Simulation summary

[HSE06+D3(BJ)] Ga3As2Sb (Imm2), (010) surface, 18.8 Å film: ionization energy = 4.95 eV
[PBE] MnSbS2Br (C2/m), (010) surface, 5.7 Å film: ionization energy = 4.51 eV